First-principles data

InAlP₂ in the P-4m2 structure with 12.5% Ge occupancy of the In sublattice (1.4×10²¹ cm⁻³), ordered alloy supercell, periodic charge-neutral doping, pristine r2SCAN lattice constants, SOC not included
functional: HSE06 on r²SCAN geometries
remark: not checked against measurements
fraction of the conduction band edge state on germanium: 8.5 %
CB edge exchange splitting (minority spin minus majority spin): 0.057 eV